{"compound": "pre-reaction complex of the gas-phase ligand exchange InF3 + Si2H6 → InHF2 + SiH3SiH2F", "system": "2S+1 = 1", "method": "ωB97X-D3(BJ)", "indium–fluorine distance for the bond that the reaction cleaves [angstrom]": 1.96, "Mayer bond order (MBO) of the In–F bond cleaved during the reaction": 0.74, "silicon–hydrogen distance for the bond that the reaction cleaves [angstrom]": 1.54, "Mayer bond order (MBO) of the Si–H bond cleaved during the reaction": 0.71, "r(In–H) for the bond made in the reaction [angstrom]": 2.02, "Mayer bond order of the In–H bond formed in the reaction": 0.23}
{"compound": "homogeneous gas reaction in which InF3 and AlI3 swap ligands to yield InF2I and AlFI2", "method": "ωB97X-D3(BJ)", "length of the reacting In–F bond in the first reactant [angstrom]": 1.92, "MBO(In–F) for the reacting bond in the first reactant": 0.91, "In Hirshfeld charge (first reactant) [e]": 0.99, "separation between the Al and I atoms of the second reactant's reacting bond [angstrom]": 2.43, "Mayer bond order (MBO) of the reactive Al–I bond in the second reactant": 1.29, "Hirshfeld charge on Al in the second reactant [e]": 0.35}